First-principles data

At the r2SCAN+U level, double perovskite IrFeSr$_2$O$_6$ (No. 12) shows a ħω_p of 2.52 eV, an RMS Fermi velocity of 3.62 ×10⁵ m/s, a ρ·λ of 29.4 ×10⁻¹⁶ Ω m², an ω$_p$,min of 2.48 eV, a largest principal plasma frequency of 2.54 eV and an electrical resistivity times electron mean free path (ρ·λ) for transport along the best axis of 29.2 ×10⁻¹⁶ Ω m². At the DFT (r2SCAN) level, AlCuZr$_4$ (No. 97) shows a ħω_p of 2.22 eV, an RMS Fermi velocity of 2.45 ×10⁵ m/s, a ρ·λ of 27.2 ×10⁻¹⁶ Ω m², an ω$_p$,min of 2.12 eV, a largest principal plasma frequency of 2.41 eV and an electrical resistivity times electron mean free path (ρ·λ) for transport along the best axis of 27.0 ×10⁻¹⁶ Ω m². At the DFT (r2SCAN) level, AlScY$_2$N (No. 123) shows a ħω_p of 3.13 eV, an RMS Fermi velocity of 3.93 ×10⁵ m/s, a ρ·λ of 20.2 ×10⁻¹⁶ Ω m², an ω$_p$,min of 3.12 eV, a largest principal plasma frequency of 3.14 eV and an electrical resistivity times electron mean free path (ρ·λ) for transport along the best axis of 20.0 ×10⁻¹⁶ Ω m². According to DFT (r2SCAN), Y2Pd3GaSi4 (P-4m2) has a ħω_p of 4.54 eV, an RMS Fermi velocity of 6.97 ×10⁵ m/s, a ρ·λ of 17.3 ×10⁻¹⁶ Ω m², an ω$_p$,min of 3.38 eV, a largest principal plasma frequency of 5.02 eV and an electrical resistivity times electron mean free path (ρ·λ) for transport along the best axis of 14.8 ×10⁻¹⁶ Ω m². According to DFT (r2SCAN), Ag$_2$Pd$_{15}$La$_2$ (No. 166) has a ħω_p of 3.09 eV, an RMS Fermi velocity of 2.47 ×10⁵ m/s, a ρ·λ of 15.4 ×10⁻¹⁶ Ω m², an ω$_p$,min of 3.08 eV, a largest principal plasma frequency of 3.11 eV and an electrical resistivity times electron mean free path (ρ·λ) for transport along the best axis of 15.3 ×10⁻¹⁶ Ω m². At the r2SCAN+rVV10 level, Cs2Cu2AuBr6 (C2/m) shows a ħω_p of 1.61 eV, an RMS Fermi velocity of 3.92 ×10⁵ m/s, a ρ·λ of 78.3 ×10⁻¹⁶ Ω m², an ω$_p$,min of 0.08 eV, a largest principal plasma frequency of 2.41 eV and an electrical resistivity times electron mean free path (ρ·λ) for transport along the best axis of 35.3 ×10⁻¹⁶ Ω m². At the DFT (r2SCAN) level, IrCr$_3$N (No. 221) shows a ħω_p of 4.77 eV, an RMS Fermi velocity of 4.22 ×10⁵ m/s, a ρ·λ of 10.0 ×10⁻¹⁶ Ω m² and a spin polarization P of the electric current of 14 %. At the r2SCAN+rVV10 level, Bi$_2$In$_3$Ag (No. 63) shows a ħω_p of 5.12 eV, an RMS Fermi velocity of 8.77 ×10⁵ m/s, a ρ·λ of 17.7 ×10⁻¹⁶ Ω m², an ω$_p$,min of 4.24 eV, a largest principal plasma frequency of 6.33 eV and an electrical resistivity times electron mean free path (ρ·λ) for transport along the best axis of 12.3 ×10⁻¹⁶ Ω m². At the DFT (r2SCAN) level, VTi$_2$Si$_6$ (No. 21) shows a ħω_p of 4.18 eV, an RMS Fermi velocity of 5.45 ×10⁵ m/s, a ρ·λ of 16.3 ×10⁻¹⁶ Ω m², an ω$_p$,min of 3.81 eV, a largest principal plasma frequency of 4.40 eV and an electrical resistivity times electron mean free path (ρ·λ) for transport along the best axis of 14.2 ×10⁻¹⁶ Ω m². According to DFT (r2SCAN), Ir$_6$Cr$_5$Si (No. 71) has a ħω_p of 2.88 eV, an RMS Fermi velocity of 3.16 ×10⁵ m/s, a ρ·λ of 20.0 ×10⁻¹⁶ Ω m², an ω$_p$,min of 1.78 eV, a largest principal plasma frequency of 3.58 eV and an electrical resistivity times electron mean free path (ρ·λ) for transport along the best axis of 13.2 ×10⁻¹⁶ Ω m². At the DFT (r2SCAN) level, CaAlAs (Cmcm) shows a ħω_p of 0.99 eV, an RMS Fermi velocity of 3.90 ×10⁵ m/s, a ρ·λ of 213 ×10⁻¹⁶ Ω m², an ω$_p$,min of 0.62 eV, a largest principal plasma frequency of 1.44 eV and an electrical resistivity times electron mean free path (ρ·λ) for transport along the best axis of 106 ×10⁻¹⁶ Ω m². At the DFT (r2SCAN) level, Cd$_2$Er (No. 191) shows a ħω_p of 5.66 eV, an RMS Fermi velocity of 6.84 ×10⁵ m/s, a ρ·λ of 11.3 ×10⁻¹⁶ Ω m², an ω$_p$,min of 5.04 eV, a largest principal plasma frequency of 6.73 eV and an electrical resistivity times electron mean free path (ρ·λ) for transport along the best axis of 7.84 ×10⁻¹⁶ Ω m². At the DFT (r2SCAN) level, ZrPu$_3$Na$_4$S$_8$ (No. 166) shows a ħω_p of 0.80 eV, an RMS Fermi velocity of 1.04 ×10⁵ m/s, a ρ·λ of 103 ×10⁻¹⁶ Ω m², an ω$_p$,min of 0.45 eV, a largest principal plasma frequency of 0.92 eV and an electrical resistivity times electron mean free path (ρ·λ) for transport along the best axis of 76.5 ×10⁻¹⁶ Ω m². At the DFT (r2SCAN) level, Ir$_3$WV$_2$ (No. 123) shows a ħω_p of 6.69 eV, an RMS Fermi velocity of 5.30 ×10⁵ m/s, a ρ·λ of 6.47 ×10⁻¹⁶ Ω m², an ω$_p$,min of 5.74 eV, a largest principal plasma frequency of 7.11 eV and an electrical resistivity times electron mean free path (ρ·λ) for transport along the best axis of 5.40 ×10⁻¹⁶ Ω m². According to DFT (r2SCAN), Al$_8$FeSc$_2$ (No. 123) has a ħω_p of 3.27 eV, an RMS Fermi velocity of 4.73 ×10⁵ m/s, a ρ·λ of 23.6 ×10⁻¹⁶ Ω m², an ω$_p$,min of 3.19 eV, a largest principal plasma frequency of 3.31 eV and an electrical resistivity times electron mean free path (ρ·λ) for transport along the best axis of 23.2 ×10⁻¹⁶ Ω m². According to DFT (r2SCAN), Rh$_9$CoV$_2$ (No. 123) has a ħω_p of 3.65 eV, an RMS Fermi velocity of 3.19 ×10⁵ m/s, a ρ·λ of 13.3 ×10⁻¹⁶ Ω m², an ω$_p$,min of 3.40 eV, a largest principal plasma frequency of 3.76 eV and an electrical resistivity times electron mean free path (ρ·λ) for transport along the best axis of 12.3 ×10⁻¹⁶ Ω m².